DFT results

RhTi7 [Immm, #71] by DFT-r2SCAN → total magnetic moment per atom 0.00 μ_B/atom
Ba7CaCr8F40 [P1, #1] by r2SCAN+U (remark: the magnetic order is undecided) → total magnetic moment per atom 0.00 μ_B/atom
KO4PbV [Pnma, #62] by DFT-r2SCAN → total magnetic moment per atom 0.00 μ_B/atom
NTi3Tl [Pm-3m, #221] by DFT-r2SCAN → total magnetic moment per atom 0.00 μ_B/atom
BeMg15Nb32O96 [C2, #5] by DFT-r2SCAN → total magnetic moment per atom 0.00 μ_B/atom
C15Mg32Sb [Im-3m, #229] by DFT-HSE06 → total magnetic moment per atom 0.00 μ_B/atom
1T-HfS2 [P-3m1] by optB86b-vdW → total magnetic moment per atom 0.00 μ_B/atom
AuIn3O6 [C2/m] by DFT-HSE06 → total magnetic moment per atom 0.00 μ_B/atom